Relaxed structures from a DFT study of Zn on Si's site near the interface of amorphous SiO2 on amorphous InGaZnO4

They can include metastable forms and reference structures, such as a clean host or a free molecule. Learned potentials proposed many of the starting structures, and made any amorphous part.

A periodic cell (Ga40In40O300Si69Zn41, charge -2), relaxed in HSE06:
490
Lattice="11 11 0 -11 11 0 0 0 26.3236" pbc="T T T"
Si -1.674 10.089 0.058
Si 9.294 10.064 0.092
O -3.362 9.977 0.152
O 7.605 9.976 0.171
O 9.753 11.543 0.332
O -1.237 11.57 0.325
O -4.272 12.909 0.429
O 6.718 12.902 0.385
O 1.562 7.503 0.51
O 1.552 18.519 0.525
Zn 0.458 5.808 0.583
Zn 8.844 13.14 0.568
Zn -2.151 13.155 0.622
O -6.362 14.769 0.56
O 4.66 14.776 0.552
Zn 0.438 16.824 0.6
O 2.173 2.52 0.705
Ga -4.708 11.166 0.714
Ga 6.266 11.172 0.721
O 2.178 13.518 0.722
O -8.806 10.491 0.806
O 2.135 10.484 0.797
In -5.582 5.803 0.939
In 5.395 5.81 0.932
O -1.446 6.058 0.973
O -1.466 17.065 1.004
O -4.299 7.437 1.094
O 6.674 7.448 1.108
O -0.982 9.074 1.138
O -1.025 20.059 1.188
In -2.326 7.615 1.879
Ga 0.931 8.738 1.918
In -2.373 18.596 1.93
Zn 3 3.89 1.99
Zn 2.973 14.902 1.993
Ga 0.921 19.715 1.956
O -1.962 3.205 2.149
O 1.045 4.738 2.177
In -9.079 12.026 2.192
In 1.907 12.029 2.202
O -1.964 14.232 2.191
O 1.051 15.755 2.186
O -4.964 10.791 2.461
O 6.058 10.792 2.476
O 4.323 5.42 2.673
Zn -6.403 9.421 2.736
O 4.297 16.413 2.664
Ga -0.33 3.618 2.84
O 2.708 8.493 2.817
Zn 4.626 9.406 2.755
O -8.32 8.482 2.861
Ga -0.32 14.632 2.858
O -0.074 7.513 3.069
O -10.252 10.278 3.113
O 0.746 10.282 3.107
O -0.055 18.488 3.096
O 5.985 13.839 3.176
O -5.022 13.866 3.172
O 0.427 2.013 3.278
O 3.511 10.963 3.328
O 0.422 13.018 3.284
O -7.493 10.951 3.359
O -7.871 13.518 3.409
O 3.126 13.552 3.441
Zn -3.151 13.54 3.53
Zn 7.853 13.511 3.477
O -2.843 8.601 3.612
Zn 3.658 7.015 3.741
O 8.166 8.573 3.685
Zn 3.648 18.007 3.738
Ga -5.437 15.532 3.82
Ga 5.529 15.503 3.79
O -4.017 5.619 3.862
Zn 0.758 5.92 3.899
Zn -3.604 10.345 3.853
Zn 7.402 10.318 3.89
O -3.975 16.642 3.942
In -5.986 12.25 4.031
In 5.034 12.213 4.027
Zn 0.785 16.922 3.959
Ga 2.236 9.882 4.144
O -5.878 8.228 4.218
O 5.14 8.215 4.249
Ga -8.775 9.894 4.186
O -2.445 11.853 4.25
O 8.553 11.86 4.258
O -0.725 4.564 4.427
O -0.648 15.553 4.468
In -0.359 0.648 4.652
In -0.366 11.646 4.658
Zn -4.19 7.433 4.775
In -1.091 8.196 4.782
In -1.035 19.201 4.801
O 2.381 6.204 4.892
Zn 6.845 7.412 4.903
O 2.429 17.168 4.956
O -4.873 10.916 5.247
Ga -8.469 13.245 5.156
Ga 2.577 13.237 5.185
O 6.119 10.881 5.255
In -2.641 4.985 5.357
O -9.261 11.583 5.41
O 1.75 11.596 5.385
O -6.264 15.614 5.449
In -2.601 15.951 5.42
O -3.687 14.161 5.53
O 4.767 15.599 5.458
O 7.291 14.181 5.572
O 2.642 9.042 5.677
O -8.292 9.067 5.719
O -0.427 9.855 5.705
O -0.391 20.868 5.713
O -2.499 6.998 5.772
O -2.355 17.966 5.84
Zn -5.997 9.384 5.948
O -6.798 12.886 5.926
O 4.28 12.929 5.923
O 1.755 3.671 5.975
Zn 5.036 9.304 5.98
O 0.127 7.003 6.066
O 0.26 18.073 6.096
O 1.866 14.616 6.19
O -0.862 1.903 6.299
Zn -0.155 3.719 6.261
Ga 3.073 4.989 6.274
O -0.88 12.879 6.315
Zn -0.102 14.666 6.287
Ga 3.155 15.995 6.297
Ga 1.84 7.559 6.44
In -3.073 12.303 6.388
In 7.98 12.307 6.389
Ga 1.965 18.582 6.531
Ga 5.623 14.506 6.743
Ga -5.452 14.595 6.812
O -4.845 8.012 6.902
O 6.278 7.958 6.908
O -1.584 4.808 7.241
In 2.007 10.523 7.242
O -1.452 15.794 7.213
In -8.956 10.569 7.293
O 2.886 6.415 7.398
O -2.844 10.511 7.4
O 8.214 10.502 7.358
O 3.214 17.479 7.411
Ga -0.994 6.628 7.526
Ga -0.937 17.628 7.481
Zn -0.963 9.85 7.587
O -6.772 10.239 7.583
O 4.231 10.165 7.55
O 6.16 12.838 7.612
O -4.893 12.941 7.639
O -4.343 15.909 7.612
Zn -0.925 20.863 7.596
O -4.461 4.907 7.685
Ga 4.533 11.97 7.681
Ga -6.511 12.063 7.718
O 3.864 3.956 7.768
Ga -3.509 8.841 7.851
Ga 7.569 8.853 7.859
O 3.973 14.948 7.914
Zn -5.651 6.624 8.073
O 1.498 8.666 8.075
O -1.815 8.141 8.199
O 2.77 12.296 8.178
O -1.726 19.142 8.236
O 1.65 19.655 8.173
Zn -0.537 1.748 8.328
Zn 5.777 6.587 8.389
O -10.655 11.023 8.445
O 0.309 11.027 8.431
O -8.24 12.367 8.367
Zn -0.624 12.715 8.367
O -2.525 13.248 8.44
O 8.534 13.229 8.428
Ga -3.047 4.028 8.594
Ga 2.458 14.039 8.565
Ga -3.056 15.042 8.646
O 0.5 17.154 8.691
Ga 2.547 3.169 8.769
O 0.672 3.316 8.807
O 0.298 6.199 8.806
O 0.624 14.263 8.775
In 2.238 7.091 9.332
O 4.403 7.639 9.368
Ga 6.853 12.442 9.419
In 2.317 18.02 9.424
O -6.604 7.644 9.519
O 6.882 9.183 9.543
Ga -4.183 12.547 9.462
O -4.157 9.136 9.565
Ga -0.162 15.723 9.613
Ga -0.188 4.702 9.708
In -6.23 9.643 9.696
In 4.771 9.596 9.705
O -5.936 11.741 9.685
O 5.067 11.699 9.662
O -1.975 16.081 9.708
O -2.051 4.876 9.912
O 6.681 14.256 9.938
Zn 4.932 15.178 9.932
Zn 0.887 9.75 9.969
Zn 0.936 20.666 9.991
O -4.277 14.341 10.05
O 3.215 14.046 10.322
O -4.564 17.27 10.323
O -7.742 14.136 10.512
O 3.208 5.845 10.618
O -4.805 5.91 10.565
O 3.41 16.619 10.621
O -8.12 10.11 10.697
O 2.889 10.133 10.693
O 10.293 10.302 10.822
O -0.751 10.399 10.822
In 8.369 9.557 10.922
In -2.695 9.769 10.859
O -3.375 11.749 10.897
O 7.701 11.664 10.857
O 1.256 8.119 10.984
In -7.888 12.126 10.953
In 3.198 12.112 11.03
Zn -5.906 14.803 11.041
Ga -2.958 16.887 11.117
O 1.396 19.034 11.11
Ga -3.102 5.737 11.232
Ga 4.8 6.672 11.184
Ga -6.242 6.736 11.346
O -1.246 13.476 11.346
O 0.485 16.006 11.314
O -1.223 2.472 11.447
O 0.502 4.971 11.383
Zn 2.301 15.289 11.542
O -1.975 18.379 11.627
O -2.077 7.185 11.675
Ga -0.452 0.837 11.823
Zn 2.472 4.642 11.847
Ga -0.419 11.932 11.835
In 7.757 13.596 11.835
O 1.306 12.558 11.942
O 1.263 1.447 11.964
O 4.697 8.408 12.036
In -3.25 13.668 11.979
O -6.246 8.478 12.098
In 0.046 6.955 12.244
O -5.305 13.344 12.348
O 4.932 5.189 12.405
O 5.736 13.482 12.364
O -2.755 15.627 12.398
In 0.171 17.932 12.374
Zn -0.769 14.988 12.542
Zn -0.389 3.784 12.63
O -3.325 4.558 12.637
In 2.62 8.8 12.686
In -8.284 8.962 12.73
O 7.53 9.426 12.827
O -3.482 9.467 12.754
O -7.387 11.898 13.004
O 3.601 12.186 13.099
O 4.596 16.713 13.119
O 1.871 6.95 13.32
O -1.08 11.044 13.4
O 9.91 10.995 13.411
O 2.239 17.897 13.39
Zn -2.53 7.907 13.469
Ga 5.698 9.133 13.488
Si -5.934 12.432 13.545
O 2.479 15.196 13.475
Zn -2.518 18.843 13.546
O 2.494 3.943 13.631
Ga -5.231 9.166 13.565
Si 5.124 12.533 13.56
O -0.687 5.464 13.721
O -0.692 8.396 13.679
O 1.347 10.098 13.713
O 5.895 11.1 13.652
Zn -3.076 11.164 13.729
Zn 7.875 11.15 13.714
O -0.617 19.366 13.729
O -9.637 10.114 13.806
O -5.044 11.09 13.787
O -0.554 16.557 13.758
In 1.853 13.113 13.942
In 5.986 15.216 13.896
Si 3.136 16.644 13.909
In -9.077 12.894 13.97
O 8.231 13.032 14.046
O -2.778 13.052 14.049
O -0.187 13.708 14.027
Si -0.18 9.862 14.115
O -0.134 2.613 14.153
Si -0.18 20.85 14.166
In -6.317 15.376 14.308
O 6.566 7.69 14.366
O -4.221 7.784 14.497
O 4.069 9.186 14.517
Zn 1.855 5.602 14.62
O -6.885 9.163 14.561
O -6.188 13.383 14.794
O 5.185 13.53 14.802
Si -1.509 13.54 14.95
Si -1.514 2.476 14.989
Si -1.21 5.377 15.23
Si -1.223 16.457 15.205
O -4.699 16.138 15.255
O -2.431 17.559 15.305
O -4.59 5.304 15.522
O 3.41 16.674 15.509
Si -4.092 17.559 15.484
O -1.859 3.954 15.589
O -2.251 6.564 15.604
O -1.833 15.008 15.553
O 3.468 5.563 15.701
Si -3.903 6.704 15.692
O -0.618 10.008 15.693
O -0.648 20.994 15.729
O 2.101 12.925 15.911
O -8.975 12.88 15.979
O 0.211 5.524 16.098
Si -6.915 9.629 16.121
Si 4.074 9.634 16.077
O -1.22 12.534 16.186
O -1.266 1.502 16.253
O 5.379 10.562 16.308
O -0.058 16.791 16.255
O -5.598 10.53 16.354
O 2.762 10.44 16.549
O 7.889 10.748 16.511
O -3.072 10.768 16.491
O -8.235 10.429 16.557
Si -1.461 11.004 16.632
Si 9.495 10.968 16.679
O 6.611 7.138 16.974
O 4.345 14.732 17.047
Si 3.568 16.125 17.022
O -4.308 7.342 17.119
O -6.749 8.391 17.129
O 4.277 8.386 17.08
Si 2.479 11.952 17.099
Si 3.614 5.09 17.229
Si -8.546 11.916 17.154
O -6.545 14.727 17.218
Si -4.454 11.141 17.276
Si 6.5 11.192 17.253
O 6.302 12.793 17.383
O -4.687 12.733 17.451
O 2.068 15.984 17.64
Si 0.593 5.423 17.685
Si 0.553 16.548 17.698
O 2.102 4.882 17.821
Si -5.714 7.444 17.913
Si 5.307 7.431 17.869
Si 4.941 13.524 17.905
O -7.234 12.369 18.016
O 3.787 12.4 17.968
Si -6.035 13.44 18.018
O 4.462 17.067 18.003
O 4.442 6.103 18.182
O 9.92 10.704 18.209
O -1.044 10.754 18.167
O 1.294 11.917 18.202
O 0.5 6.936 18.256
O -9.713 11.829 18.275
O 0.556 18.021 18.374
O -0.453 4.48 18.468
O -0.401 15.559 18.558
O -4.477 10.486 18.758
O 6.462 10.59 18.756
Si -0.047 11.695 19.028
Si -0.077 0.636 19.075
O -0.9 2.009 19.308
O 5.867 8.084 19.254
O -0.882 13.054 19.286
O -5.262 8.043 19.361
O 5.322 14.095 19.385
O 2.545 8.078 19.533
O -5.668 13.937 19.523
O 2.604 19.136 19.65
Si 1.104 7.362 19.683
Si -0.655 3.521 19.76
Si -0.663 14.557 19.789
Si 1.183 18.376 19.794
Si -5.108 9.571 19.915
Si 5.887 9.592 19.872
O 4.336 9.879 20.265
O -6.626 9.963 20.349
O 0.312 11.014 20.443
O 3.145 4.039 20.486
O 0.128 8.389 20.453
O -10.755 10.98 20.506
O 3.093 14.904 20.49
O 1.301 6.021 20.55
O 1.427 17.006 20.593
O 0.2 19.349 20.623
O 0.676 3.509 20.662
O -1.882 4.062 20.682
Si -6.29 14.774 20.734
Si 4.686 14.819 20.659
O -1.928 15.043 20.696
Si 3.318 8.754 20.791
O 0.618 14.523 20.758
Si -7.649 8.849 20.899
O -5.64 16.25 20.91
O 5.188 16.351 20.853
Si 1.77 4.586 21.097
Si 1.777 15.543 21.137
O 6.703 9.773 21.246
O -4.251 9.744 21.261
Si 0.614 9.694 21.298
Si 0.63 20.708 21.402
O 4.043 7.561 21.625
O 2.183 9.501 21.668
O -8.788 9.62 21.749
O -6.938 7.676 21.778
Si 5.033 6.354 22.043
O 5.012 13.986 22.001
Si -5.998 6.396 22.069
O -6.089 13.939 22.098
Si -2.16 3.945 22.271
Si -2.214 14.932 22.281
O -4.513 6.908 22.389
O 6.463 6.972 22.414
O -3.494 13.998 22.547
O 7.571 14.003 22.545
O 1.894 4.755 22.689
O -0.158 9.782 22.692
O 1.917 15.723 22.727
O -2.102 8.023 22.807
Si -4.221 10.331 22.783
Si 6.764 10.347 22.772
O -2.097 19.011 22.818
O -0.146 20.794 22.794
O -4.919 11.783 22.91
O 6.098 11.816 22.889
O -0.82 3.42 22.994
O -2.441 5.401 22.966
Si -4.908 13.381 23.039
Si 6.134 13.414 22.997
O -0.883 14.412 23.027
O -2.498 16.392 22.967
O -2.64 10.592 23.075
O 8.351 10.573 23.068
Si -3.139 6.859 23.191
Si -3.154 17.863 23.198
O 4.361 5.557 23.307
O 4.371 16.566 23.336
Si -1.554 9.448 23.383
Si 9.431 9.434 23.417
O -4.855 9.302 23.824
O 6.113 9.347 23.833
Si 2.911 5.079 23.888
Si 2.927 16.076 23.92
O 5.786 13.893 24.505
Si -0.421 3.457 24.569
O -5.223 13.85 24.552
Si -0.449 14.474 24.591
O 2.379 6.373 24.715
O 0.744 2.37 24.813
O 2.962 3.717 24.769
O -3.404 6.895 24.794
O 0.733 13.403 24.832
O 2.979 14.712 24.801
O 2.384 17.364 24.75
O -3.421 17.902 24.803
O -1.304 9.387 24.965
O -1.363 20.343 25.003
O -8.154 9.102 25.077
O 2.835 9.106 25.07
O -8.002 11.946 25.08
O 2.972 11.945 25.09
O -0.094 4.947 25.156
O -0.125 15.973 25.163
O -1.854 3.194 25.314
Si 2.254 2.383 25.417
Si 2.244 13.388 25.432
O -1.867 14.209 25.362
In -2.291 5.274 25.644
In -4.788 8.445 25.639
In 6.203 8.452 25.634
Si 2.762 7.6 25.707
In -2.31 16.288 25.671
Si 2.764 18.603 25.731
Si -7.81 10.508 25.865
Si 3.159 10.507 25.875
Si -5.052 14.216 26.116
Si 5.954 14.225 26.08
O -6.687 7.303 26.219
O 4.315 7.298 26.181
O -4.116 4.558 26.299
O -6.2 10.334 26.282
O 4.762 10.34 26.318
O -4.137 15.564 26.316
